Computed values

MgO8P2Ti (C2/m, monoclinic), temperature: 300, grain: 20 by Boltzmann equation in PET-MAD, on a structure that the potential relaxed and DFT didn't → mean LTC at 300 K (phonon Boltzmann equation, machine-learned force field) 3.95 W/m·K, largest eigenvalue of the κl tensor at 300 K (MLIP + BTE) 4.88 W/m·K, lowest directional lattice thermal conductivity at 300 K from the Boltzmann transport equation with a machine-learning interatomic potential 2.19 W/m·K, ratio of largest to smallest principal lattice thermal conductivity at 300 K from the phonon Boltzmann equation with a machine-learnt potential 2.23, average isotopically pure lattice thermal conductivity at 300 K (BTE, machine-learning potential) 3.97 W/m·K, average phonon broadening relative to mode frequency at 300 K from the BTE with a machine-learning force field 3.99 %
CrFO7Sr2V (P21, monoclinic), temperature: 300 by Boltzmann equation in PET-MAD, on a structure that the potential relaxed and DFT didn't → mean LTC at 300 K (phonon Boltzmann equation, machine-learned force field) 0.91 W/m·K, largest eigenvalue of the κl tensor at 300 K (MLIP + BTE) 0.99 W/m·K, lowest directional lattice thermal conductivity at 300 K from the Boltzmann transport equation with a machine-learning interatomic potential 0.85 W/m·K, ratio of largest to smallest principal lattice thermal conductivity at 300 K from the phonon Boltzmann equation with a machine-learnt potential 1.17, average isotopically pure lattice thermal conductivity at 300 K (BTE, machine-learning potential) 0.91 W/m·K, average phonon broadening relative to mode frequency at 300 K from the BTE with a machine-learning force field 7.60 %